Calculated properties

1. C10H8Br2F2Sb2Pt in P-1: r²SCAN+D3(BJ) calculated lowest direct band-gap energy E$_{dir}$ 0.436 eV
2. Sc$_2$BiSbTe$_6$ in Cm: rVV10 calculated lowest direct band-gap energy E$_{dir}$ 0.562 eV
3. Al7As3Bi4 in R3m: HSE calculated lowest direct band-gap energy E$_{dir}$ 0.239 eV
4. stannite-type Cu$_2$CdSiTe$_4$, -4.5% biaxial strain in the (100) plane: SOGGA11-X calculated lowest direct band-gap energy E$_{dir}$ 2.758 eV
5. Ga$_6$AlPSb$_6$ in Imm2, -3% biaxial strain in the (001) plane: HSE calculated lowest direct band-gap energy E$_{dir}$ 1.023 eV, reciprocal of the direction-averaged inverse hole effective mass 0.181 m₀, energy difference ΔE with respect to the unstrained lattice 16.35 meV atom⁻¹, mean in-plane normal stress in the tension-positive convention -3.294 GPa
6. GeGaSbSe in P3m1: revPBE0 calculated lowest direct band-gap energy E$_{dir}$ 1.312 eV
7. OsIn2 in Fddd: HSE calculated lowest direct band-gap energy E$_{dir}$ 1.254 eV
8. BiSbO4 in Cmc21: r²SCANh calculated lowest direct band-gap energy E$_{dir}$ 4.161 eV